With DD-PBE0 on HSE06 geometries, we obtain for F_O-N_O in monoclinic ZrO2 (charge +1, spin 1/2, on the O site with 3 Zr at a mean 2.09 Å and the O site with 3 Zr at a mean 2.09 Å, about C1 symmetry, nucleus: Zr with 6 O at 2.06 to 2.30 Å and 1 N at 2.15 Å, 2.15 Å from the atom with the most spin) (remark: this charge is never the stable one) a quadrupole coupling eQVzz/h of ⁹¹Zr of -22.6 MHz and a net spin on the atom (in its Voronoi cell) of 0.006 electrons.